Computed values

DD-r2SCAN run on monoclinic hafnia in P2_1/c, Hf-site Sn next to the Cu interstitial, energetically preferred configuration in each charge state (remark: not checked against measurements) finished: charge-state transition level (+/-) referenced to the VBM = 4.77 eV, pressure coefficient of the energy separation from the VBM up to the (+1/-1) level = 41 meV/GPa, pressure coefficient of the depth of the (+1/-1) charge transition level below the conduction band edge = -34 meV/GPa